Simulation summary

At the r²SCAN-D4//ωB97X-D3(BJ) level, the electron-induced dipolar dissociation of gaseous NCl2 into Cl⁻ and NCl⁺ (remark: not checked against measurements) shows a thermodynamic energy threshold E_thr at 0 K of 9.44 eV.
At the CCSD(T)//ωB97X-D3(BJ) level, the gas-phase ion-pair dissociation e⁻ + RhI4 → RhI3⁺ (rearranged) + I⁻ + e⁻ (remark: not checked against measurements; a ground state's spin is unsure) shows a thermodynamic energy threshold E_thr at 0 K of 7.19 eV.
According to PBE0-D3(BJ)//ωB97X-D3(BJ), gas-phase negative ion formation via e⁻ + InHFCl → InHF⁻ + Cl (remark: not checked against measurements) has a thermodynamic energy threshold E_thr at 0 K of 1.93 eV.
According to ωB97M-V//ωB97X-D3(BJ), dissociative electron attachment to gas-phase ZrF2(NH2) yielding F⁻ and ZrF(NH2) (remark: not checked against measurements; a ground state's spin is unsure) has a thermodynamic energy threshold E_thr at 0 K of 3.71 eV.
According to PBE0-D3(BJ)//ωB97X-D3(BJ), the gas-phase dissociative ionization e⁻ + MnO3 → MnO2⁺ + O + 2 e⁻ (remark: not checked against measurements; the double hybrid and the other functionals disagree; a ground state's spin is unsure) has a thermodynamic energy threshold E_thr at 0 K of 13.81 eV.
According to B2GP-PLYP-D3(BJ)//ωB97X-D3(BJ), the gas-phase electron-impact dissociative ionization e + RhCl(CO) → RhCl⁺ + CO + 2e (remark: not checked against measurements; a ground state's spin is unsure) has a thermodynamic energy threshold E_thr at 0 K of 11.07 eV.
At the PBE0-D3(BJ)//ωB97X-D3(BJ) level, gas-phase negative ion formation via e⁻ + IrHCl → IrH⁻ + Cl (remark: not checked against measurements) shows a thermodynamic energy threshold E_thr at 0 K of 2.19 eV.
According to ωB97M-V//ωB97X-D3(BJ), gas-phase negative ion formation via e⁻ + SF5Cl → SF4Cl⁻ + F (remark: not checked against measurements) has a thermodynamic energy threshold E_thr at 0 K of -0.45 eV.